Calculated properties

r2SCAN with semicore states gives a Ga atom (bonded to 5 O at 1.85 to 2.07 Å) (the lower in coupling of 2 such) in amorphous In-Ga-Zn oxide (In:Ga:Zn = 4:1:1) (defect-free, quenched sample 2) (remark: such values missed their lab check; a learned potential made the glass) a quadrupole coupling C_Q of ⁷¹Ga of -13.2 MHz.
r2SCAN+rVV10 predicts that an M-phase (P21/c) Hf0.5Zr0.5O2 (010) film with 4 layers of metal ions and vacuum on both sides (alternately stacked hafnium and zirconium planes, uncoated) (remark: not checked against measurements; the film left that phase as it relaxed, and what it became depends on the search; the k-mesh can miss a band edge) has an ionisation energy (mean of both faces) of 8.36 eV, an electron affinity (mean of both faces) of 4.03 eV and a computed band gap (counting any surface states) of 4.33 eV.
harmonic transition-state theory on RPBE//rev-vdW-DF2 predicts that the dissociation of SiI2OCH(CH2N(CH3)2)(CH3)* into dmap* and SiI2* on the Ni-terminated δ-Ni2Si(100) surface (axes b < a < c) (dmap: 1-dimethylamino-2-propoxide) (remark: a lower path, on which other bonds change too, may exist) has a log10 of the forward rate constant in s⁻¹ (200 °C) of -1.0, a log10 of the forward rate constant in s⁻¹ (300 °C) of 1.3 and a log10 of the forward rate constant in s⁻¹ (400 °C) of 3.0.
r2SCAN+rVV10 gives a wurtzite AlN(0001) capacitor with short-circuited Ir(001) electrodes (single-domain film of 8 cation layers, sharp interfaces, fcc Ir electrodes strained to the film lattice, layer 1 at the interface P points away from) (remark: not checked against measurements) an out-of-plane polar cation-anion offset in cation plane 1 of 0.54 Å, an out-of-plane polar cation-anion offset in cation plane 2 of 0.60 Å, an out-of-plane polar cation-anion offset in cation plane 3 of 0.60 Å, an out-of-plane polar cation-anion offset in cation plane 4 of 0.59 Å, an out-of-plane polar cation-anion offset in cation plane 5 of 0.59 Å and an out-of-plane polar cation-anion offset in cation plane 6 of 0.59 Å.
rev-vdW-DF2//r2SCAN+rVV10 gives butylsilane adsorbed on a-Al2O3 with a surface OH coverage of 7.2 per nm² (1.11 nm² surface unit cell) (remark: not checked against measurements; includes a surface proton's move; one patch of a glass that a learned potential made; the slab has a lower form) a molecular adsorption energy (negative if bound) of -0.66 eV.
HSE06 on r2SCAN geometries predicts that a Ga atom (neighbours O at 1.89, 1.89 and 1.91 Å; nearest metal Ga at 2.78 Å; 1.73 Å from the defect) with the most spin in its sphere at an O vacancy (charge +1; the missing O was bonded to 2 Ga and 1 Zn; nearest metals Zn at 1.6 Å, Ga at 1.7 Å, Ga at 2.7 Å, Ga at 3.2 Å and Ga at 3.5 Å) in amorphous Ga-Zn oxide (Ga:Zn = 2:1) (remark: not checked against measurements; a learned potential made the glass; this method's Ga and In couplings were 30 to 70% too small in two measured radicals; the isotropic part lacks core polarization; this form is never the stable one in HSE06) has an isotropic ⁶⁹Ga hyperfine coupling of 2386 MHz, a principal ⁶⁹Ga hyperfine value (smallest in size) of 2305 MHz, a principal ⁶⁹Ga hyperfine value (middle in size) of 2308 MHz and a principal ⁶⁹Ga hyperfine value (largest in size) of 2546 MHz.
r2SCAN+rVV10 gives monoclinic (P21/c) Hf0.5Zr0.5O2 with Ti on 6.25% of the cation sites (clamped to the polar phase's (001) plane at +2% biaxial strain, in its own lowest orientation, one quasi-random Hf15Zr15Ti2O64 cell) a mean Born effective charge of Ti of 5.14 e, a mean Born effective charge of Hf of 5.20 e, a mean Born effective charge of Zr of 5.28 e and a mean Born effective charge of O of -2.62 e.
HSE06 ΔSCF on r2SCAN+rVV10 geometries predicts that a Hf atom (in C13H17Hf; bonded to 11 C, and to O of the surface) of the adsorbed product of the step O-H* + Hf(MeCp)2Me(OMe) → O-Hf(MeCp)2Me* + MeOH on hydroxylated monoclinic HfO2(-111), with 2.3 terminal OH and 2.3 bridging OH per nm² (coverage 0.76 per nm²) (remark: its lab check passed, but had no case like this; the product may have lower forms; less sure for a transition metal in a compound) has a core-level Hf 4f7/2 binding-energy shift (relative to the substrate's own line) of -0.86 eV.
RPA@PBEsol//r2SCAN+rVV10 gives SiCl4 adsorbed on α-cristobalite SiO2(101) with 4.9 NH2 per nm² (non-dissociative adsorption, θ = 0.61 nm⁻²) (remark: not checked against measurements; the surface is metastable, as it has a lower form) an adsorption energy (negative if bound) of -0.34 eV.
r²SCAN predicts that an In atom (bonded to 5 O; 3.35 Å from the defect) at an O vacancy holding one H (charge -1; as H on metal; the missing O was bonded to 1 In, 1 Ga and 2 Zn; nearest metals Zn at 1.9 Å, Ga at 1.9 Å, In at 2.3 Å, Zn at 2.4 Å and Ga at 3.5 Å) in InGaZnO4 in a low-density amorphous state at 5.53 g/cm³ (remark: not checked against measurements; a learned potential made the glass; it may ionize in a larger cell; metals trap two of the electrons, and in HSE06 such forms are almost never as stable as charge +1; without the cell's charged background, about 0.2 eV higher per unit of positive charge; with the core hole its sign may differ) has an initial-state In 1s binding-energy shift (relative to its element's mean in the defect-free film) of -0.38 eV and an initial-state In 1s binding-energy shift (relative to the same atom without the defect) of -0.28 eV.
binary-encounter-Bethe (BEB) theory on Hartree-Fock orbitals with an ωB97M-V threshold gives gaseous AlH3(py) (name: trihydrido(pyridine)aluminium) (remark: not checked against measurements) a total electron-impact ionization cross section at 70 eV of 15.7 Å², a total electron-impact ionization cross section at 100 eV of 15.1 Å², a total electron-impact ionization cross section at 200 eV of 11.8 Å², a total electron-impact ionization cross section at 500 eV of 6.82 Å² and a total electron-impact ionization cross section at 1000 eV of 4.12 Å².
r²SCAN gives the point defect Pd_i in zinc-blende SiGe (space group F-43m) (alloy with ordered site occupancies, in the most stable geometry found along its diffusion pathway) (remark: not checked against measurements) an isotropic principal value of the elastic dipole (positive if it expands the crystal) (charge 0) of 5.4 eV.
DD-RSH-CAM predicts that interstitial Fe in zinc-blende InP (space group F-43m) (remark: a lower state may be missing; a further charge may be stable; this method missed its lab check) has a highest stable charge of 2 e and a lowest stable charge of 0.00 e.
harmonic transition-state theory on r2SCAN+rVV10//rev-vdW-DF2 gives the reaction CF2C(O)CHC(CF3)O* → CF3C(O)CHC(CF)O* + F* on Ru(0001) (remark: the same calculation in rev-vdW-DF2 missed its lab check on barriers) a log10 of the forward rate constant in s⁻¹ (200 °C) of 8.4, a log10 of the forward rate constant in s⁻¹ (300 °C) of 9.2, a log10 of the forward rate constant in s⁻¹ (400 °C) of 9.7 and a log10 of the backward rate constant in s⁻¹ (300 °C, per site at unit coverages) of 4.0.
PBE0-D3(BJ)//ωB97X-D3(BJ) gives the gas-phase electron-impact dissociative ionization e + CF2BrCF2Br → CF2BrCFBr⁺ + F + 2e (parent molecule: 1,2-dibromotetrafluoroethane) a thermochemical threshold energy at 0 K of 13.17 eV.
RPBE ΔSCF on r2SCAN+rVV10 geometries predicts that a surface Co atom (bonded to 9 Co, and to Cl and Mo of the adsorbate; level with the adsorbate-free surface's top heavy atom; one of 4 alike) beside reacted MoCl5 (split into Cl4Mo (on Co) and Cl (on Co)) on pristine Co(0001) (at a coverage of 1.19/nm²) (remark: its lab check passed, but had no case like this; its calibration, in a metal, may not carry over; other products may be lower; about the mean of a spin-split line) has a core-level Co 2p3/2 binding energy (from the Fermi level, calibrated to one measured line) of 777.97 eV.
r2SCAN+rVV10 predicts that Ga+Ta co-substituted Hf0.5Zr0.5O2 with the tetragonal P42/nmc structure (cation-site fractions: 3.12% Ga, 3.12% Ta) (stress-free, Hf15Zr15GaTaO64 SQS supercell, one configuration) (remark: this method missed its lab check) has a mean static permittivity (at fixed strain) of 57.6, a lowest principal static permittivity (at fixed strain) of 17.9, a middle principal static permittivity (at fixed strain) of 66.0 and a highest principal static permittivity (at fixed strain) of 89.0.
DD-PBE0 gives a self-trapped hole center in the peroxide configuration (q = +2) in amorphous In-Ga-Zn oxide (2:1:3 cation ratio) (average over VBM sites, E_F at the CBM, referenced to the pristine film) (remark: a learned potential made the glass; not checked against measurements, and a related check on crystals missed) a formation energy (charge +2) of 3.56 eV.
RPBE//rev-vdW-DF2 predicts that loss of one H atom from adsorbed CH3CCHCCH2 to the surface, forming CH2CCHCCH2* and H*, on Al-terminated RuAl(100) has an activation barrier from the adsorbed reactant of 1.59 eV.
transition-state theory on ωB97M(2)//PBE0-D3(BJ) gives the gas-phase reaction Rh(hfac)(CO)2 + H2 → RhH(CO)2 + Hhfac (hfac: hexafluoroacetylacetonato) (remark: not checked against measurements; the saddle lies below the separated products; oxidative addition wasn't searched) a log10 of the rate per molecule in s⁻¹ under 100 Pa of the co-reactant (200 °C) of -7.9, a log10 of the rate per molecule in s⁻¹ under 100 Pa of the co-reactant (300 °C) of -5.6 and a log10 of the rate per molecule in s⁻¹ under 100 Pa of the co-reactant (400 °C) of -4.1.
r2SCAN+rVV10 predicts that a tetragonal PbTiO3(001) film (space group P4mm) between two short-circuited RuO2-terminated SrRuO3(001) electrodes (17 cation planes thick, ending in PbO, cubic perovskite SrRuO3 strained to fit the film, abrupt single-domain model, with Ba in place of all the outermost cations at its top interface, polarized away from the top interface, at the interface that the polarization points toward) (remark: not checked against measurements) has a distance from the film's outermost cations to the electrode's first plane of 1.76 Å, a buckling of the electrode's first plane of 0.10 Å, a Bader charge of the nearer half of the electrode of -2.62 e/nm², a mean Bader charge of the film's outermost O of -1.17 e and a greatest height of the film's O beyond its outermost cations of -0.27 Å.
r2SCAN + Boltzmann transport with a constant mean free path predicts that Ni3Zr2Si4 (space group Cmce) (DFT-r2SCAN optimised structure, a_0 < c_0 < b_0) (remark: not checked against measurements) has a transverse orbital magnetoresistance Δρ/ρ (averaged over three axes, with field times mean free path at 100 T nm) of 2.0 %, a transverse orbital magnetoresistance Δρ/ρ (averaged over three axes, with field times mean free path at 1000 T nm) of 51 %, a longitudinal orbital magnetoresistance Δρ/ρ (averaged over three axes, with field times mean free path at 100 T nm) of 0.78 % and a longitudinal orbital magnetoresistance Δρ/ρ (averaged over three axes, with field times mean free path at 1000 T nm) of 18 %.
PBEsol ΔSCF on HSE06 geometries predicts that an In atom (bonded to 4 O at 2.01 to 2.18 Å; 2.4 Å from the defect's centre; 1.5 Å into the amorphous InGaZnO4 from the interface) at an O vacancy with added F (charge +1; 2.6 Å into the amorphous InGaZnO4 from the interface) in a stack of bilayer of a-HfO2 on top of a-InGaZnO4 (remark: atoms' shifts narrowly missed their lab check; one small model of the interface; includes a wider rearrangement of the stack) has a core-level In 3d binding-energy shift (relative to the mean line inside the amorphous InGaZnO4 without the defect) of 0.19 eV, an initial-state part of the In 3d shift (relative to the mean line inside the amorphous InGaZnO4 without the defect) of 0.13 eV and a final-state (screening) part of the In 3d shift (relative to the mean line inside the amorphous InGaZnO4 without the defect) of 0.06 eV.
r2SCAN+rVV10 gives a free-standing (001) nanosheet of β-Ga2O3 (C2/m) containing 6 layers of cations (Miller indices referred to a 12.2 × 3.0 × 5.8 Å cell, 2×1 surface cell, 1 H2O adsorbed per 37 Å² cell on each surface) (remark: not checked against measurements) a mean bond length of OH bound to 2 cations (at the surface) of 1.96 Å and a mean Bader charge of OH bound to 2 cations (at the surface) of -0.66 e.
r2SCAN + dilute-defect thermodynamics gives the point defect V_Al in AlCu (space group C2/m) (Al 4i site having Cu as its 1NN at 2.50 Å, cell setting with β = 125°) (remark: not checked against measurements) an effective formation energy at low temperature (stoichiometric crystal) of 1.66 eV.
r2SCAN+rVV10 predicts that wurtzite AlN with Sc on 33.3% of the cation sites ((0001) film at +1% biaxial strain, one quasi-random Al32Sc16N48 cell) has an effective coordination number of Al of 4.0, a mean bond length of Al of 1.913 Å, an effective coordination number of Sc of 4.0, a mean bond length of Sc of 2.084 Å, an effective coordination number of N of 3.8 and a mean bond length of N of 1.953 Å.
r2SCAN+rVV10 predicts that a free-standing (10-10) film of 6 cation layers cut from wurtzite (P63mc) GaN (2×1 cell, with 5 H2O taken up on each face per 33 Å² cell) (remark: not checked against measurements) has a mean bond length in cation layer 1 (counted from the surface, mean of both faces) of 1.917 Å, a mean bond length in cation layer 2 (counted from the surface, mean of both faces) of 1.949 Å and a mean bond length in cation layer 3 (counted from the surface, mean of both faces) of 1.948 Å.
optB88-vdW//rev-vdW-DF2 predicts that the reaction Mo(C6H6)2* → Mo(cyclo[CCHCHCHCHCH])(C6H6)* + H* on Mo(110) precovered with 1.7 C6H6 per nm² (1.75 nm² surface supercell) (remark: the same calculation in rev-vdW-DF2 missed its lab check on clean surfaces' barriers) has an activation barrier from the adsorbed reactant of 0.74 eV and an energy of the transition state less that on the clean surface, both relative to the gas of 0.53 eV.
r²SCAN predicts that one extra Co atom in 7% F fluorosilicate glass (SiOF) (charge +2 e, most stable site in each amorphous cell, cell-averaged) (remark: this method missed its lab check; the glass is a bond-switching model) has a distance from Co to its nearest atom of 2.00 Å.
LDA predicts that TiO2 (anatase, 8 f.u.) with Sc on 2 of the Ti sites and Cl on 2 of the O sites (lowest-energy configuration found, relaxed to zero stress, space group P1, parent anatase axes with a ≤ b, single domain at 0 K and constant strain) (remark: the same calculation in r2SCAN+rVV10 missed its lab check) has a mean static permittivity of 25.5, a static permittivity along a of 32.2, a static permittivity along b of 33.4 and a static permittivity along c of 10.9.
RPBE on r2SCAN geometries predicts that substitutional tungsten on an tantalum site in a-Ir45Ta55 (averaged over the different sites) (remark: not checked against measurements; a learned potential made the glass; only 2 sites gave a value; sites were chosen for an easy hop of the host's atom) has a binding energy to a neighbouring Ta vacancy (positive if they attract) of -0.52 eV and a barrier to hop into a neighbouring Ta vacancy of 0.97 eV.
RPBE//rev-vdW-DF2 gives the reaction Ni(CO)4* → Ni(CO)3* + CO* on Al/Ni-terminated NiAl(110) precovered with 5.3 CH3 per nm² (0.94 nm² surface supercell) (remark: counts from the reactant's rearranged layer; the top may be too high, as its layer is in a higher form than the reactant's; it binds differently on the clean surface) an energy of the transition state less that on the clean surface, both relative to the gas of 0.64 eV.